First-principles data

Within r2SCAN ΔSCF, a vacancy on the oxygen sublattice complexed with a vacancy on the oxygen sublattice in cubic scandium oxide in Ia-3 (charge 0, atom: Sc with 4 O at 2.12 Å, 2.1 Å from the defect) (remark: such values missed their lab check, which had only other elements) is found to have a ΔE_B(Sc 2p) relative to the same site in the perfect lattice of -1.65 eV, a Sc 2p binding energy minus its site-averaged value in the defect-free lattice of -1.67 eV, an initial-state Sc 2p binding-energy shift with respect to the corresponding site in the pristine crystal of -0.29 eV and a final-state term of the Sc 2p CLS (referenced to the equivalent site in the defect-free bulk) of -1.36 eV.